DFT results

| compound | system | method | electron–hole binding energy of the lowest direct excitonic state [eV] |
|---|---|---|---|
| CdI2-type silicon disulfide | +1% uniaxial strain along [11-20], other dimensions held | HSE06+BSE | 0.341 |